First-principles data

| crystal | space group | case | functional | remark | result |
|---|---|---|---|---|---|
| monoclinic hafnium(IV) oxide | - | substitutional Pb impurity at the Hf site (Pb_Hf), charge +1, spin 1/2, about C1 symmetry, nucleus: O with 3 Hf at 2.04 to 2.16 Å, 2.66 Å from the atom with the most spin | PBEsol on HSE06 geometries | - | isotropic ¹⁷O hyperfine constant A_iso -6.97 MHz; ¹⁷O anisotropic HFCC A_aniso (A∥ = A_iso + 2A_aniso) -13.6 MHz; atomic spin population (Voronoi partitioning) 0.087 electrons |
| monoclinic zirconium(IV) oxide | No. 14 | substitutional Rh impurity at the Zr site (Rh_Zr), charge +1, spin 1, about C1 symmetry, nucleus: O with 4 Zr at 2.14 to 2.29 Å, 3.71 Å from the atom with the most spin | r2SCAN on HSE06 geometries | in a test radical the isotropic part was over 25% off the all-electron value | isotropic ¹⁷O hyperfine constant A_iso -2.53 MHz; ¹⁷O anisotropic HFCC A_aniso (A∥ = A_iso + 2A_aniso) -1.26 MHz |
| θ-aluminum(III) oxide | - | complex of a substitutional N impurity at the O site and an Al vacancy (N_O–V_Al), charge -1, spin 1/2, on the Al site with 4 O at a mean 1.77 Å and the O site with 3 Al at a mean 1.79 Å, about C1 symmetry, nucleus: O with 4 Al at 1.78 to 2.03 Å, 2.89 Å from the atom with the most spin | DD-PBE0 on HSE06 geometries | this charge is never the stable one | isotropic ¹⁷O hyperfine constant A_iso -4.55 MHz; ¹⁷O anisotropic HFCC A_aniso (A∥ = A_iso + 2A_aniso) -1.64 MHz; eQV_zz/h at the ¹⁷O nucleus -1.13 MHz; atomic spin population (Voronoi partitioning) 0.009 electrons |